We ran evGW@r²SCAN on SiSSe (Ima2) and found that its calculated E_g is 4.8 eV. We ran WC on Ta4GaInC2 (P-6m2) and found that its calculated E_g is 0.0 eV. We ran PBEsol on BaSrCdF6 (Imm2) and found that its electron effective mass is 0.59 m0. We ran MS-B86bl on BaIrGe3 (I4mm) and found that its V/N is 21 Å3/atom. We ran r²SCAN+D3(BJ)-ATM on LuScNb2O8 (Cm) and found that its electron effective mass is 1.09 m0. Experimentally, unstrained InSb (zincblende, F-43m) has a band gap of 0.17 eV (300 K). When wurtzite indium monoantimonide (P63mc) (+0.75% uniaxial deformation along [0001]) is calculated with PBE0, the calculated E_g is 0.9 eV. We ran HSE06 on GaBAs2 (P-4m2) (under 3 GPa pressure) and found that its calculated smallest direct gap is 1.350 eV. We ran PBEsol on ordered Sn0.5Ge0.25Si0.25 (Pmm2) (-1.5% uniaxial deformation along [010]) and found that its N(E) within ~0.2 eV of E_F is 0.073 states/eV per atom, its ΔE vs. the undeformed cell is 1.722 meV atom⁻¹ and its axial stress under uniaxial loading (tensile positive) is -1.282 GPa. We ran TM on Hf2RuCu (Fm-3m) and found that its V/N is 17 Å3/atom. When Na2AgTlCl6 (R3) is calculated with PBEsol (remark: doubtful), the hole effective mass (harmonic mean over directions) is 1.322 m0. When D019 MoRh3 (P63/mmc) is calculated with r²SCAN (remark: without LO-TO splitting), the highest optical phonon frequency at Γ is 239 1/cm. When In3Ga2P2Sb3 (R3m) is calculated with r²SCAN, the softest optical mode frequency at q = 0 (negative if unstable) is 29.11 1/cm.